First-principles data

B2 Ir1 Mo1 W1 (Imm2, No. 44); r2SCAN+rVV10; shear modulus: 176 GPa; Young's modulus: 451 GPa
NaCuO₂ (sodium cuprate(III)) (C2/m, No. 12), temperature: 300; r2SCAN+U; lattice thermal conductivity along c at 300 K by the Boltzmann equation in r2SCAN+U: 7.57 W/(m K)